Computed values

Calculations on Mg2V3O8 (space group C2/m) with PBEsol yield a net spin moment of 0.08 μ_B/atom.

With HSE06, we obtain for monoclinic La<sub>4</sub>Zn<sub>4</sub>InGa<sub>3</sub> (space group Pm) a formation energy per atom of -0.60 eV per atom.

With PET-OMat-S (machine-learned potential), we obtain for U2Cu4Bi5 (space group I4/mmm) (remark: not the ground state) a V/N of 23.5 Å3/atom.

With r²SCAN, we obtain for monoclinic Sb<sub>6</sub>TeSe<sub>3</sub> (space group Pm) (biaxial ε<sub>∥</sub> = +3.6%, (100) plane) a distance from Se to its farthest first-shell neighbor of 4.019 Å and a lattice strain Δd/d<sub>0</sub> of the (100) planes of -1.747 %.

Calculations on Ba3Fe2PbO9 (space group P-3m1) with PBEsol (remark: not the ground state) yield a softest optical mode frequency at q = 0 (negative if unstable) of -202.2 cm^-1.

Calculations on orthorhombic CuHS (space group Aem2) with HSE06+D3(BJ) yield a calculated E<sub>gap</sub> of 1.51 eV.

Calculations on hexagonal CdSc<sub>2</sub>HfO<sub>6</sub> (space group P-6m2) with r²SCAN yield a V/N of 13.3 Å3/atom.

Calculations on monoclinic In<sub>4</sub>TeS<sub>3</sub> (space group C2/m) (Cm ordered phase, 50% dissimilar pairs) with r²SCAN yield a hole effective mass m<sub>h</sub>* harmonically averaged over directions of 0.611 m_0 and a relative energy E<sub>rel</sub> (reference: Pm ordering) of -3.542 meV atom⁻¹.

With HSE06, we obtain for monoclinic BeAs<sub>2</sub> (space group C2/c) (external pressure of 4 GPa) (remark: doubtful) a m<sub>e</sub>* of 0.37 m_0.

Calculations on Hf3V2O10 (space group R-3m) with r²SCAN yield an a of 3.492 Å, a lattice parameter c of 42.20 Å, a density of 8.912 g/cc and a mean distance to the closest neighbouring atom of 2.085 Å.

Calculations on Cs2ScI5 (space group P4/mmm) (+1.5% uniaxial strain along [001], other dimensions held) with PBEsol (remark: doubtful) yield a hole effective mass m<sub>h</sub>* harmonically averaged over directions of 0.798 m_0.

Calculations on rhombohedral MgCo<sub>2</sub>BiO<sub>6</sub> (space group R3) (external pressure of 8 GPa) with r²SCAN yield a (V − V<sub>0</sub>)/V<sub>0</sub> of -3.946 %.

With r²SCAN, we obtain for tetragonal InAl<sub>4</sub>P<sub>4</sub>As (space group I-4) (in the unit cell of GaAl<sub>4</sub>P<sub>4</sub>As) a calculated E<sub>gap</sub> of 1.89 eV.

With WC, we obtain for orthorhombic Cu<sub>3</sub>In<sub>2</sub>Bi (space group Amm2) a DOS within ~0.2 eV of E<sub>F</sub> of 0.349 states/eV per atom.

With DD-RSH-CAM, we obtain for NaCl-type KBr a calculated lowest direct bandgap of 7.635 eV. Measurements on it find a band gap of 7.5 eV (rock-salt, approximate).

With HSE06, we obtain for monoclinic K<sub>2</sub>FeO<sub>2</sub>F<sub>4</sub> (space group C2/m) a calculated E<sub>gap</sub> of 2.70 eV.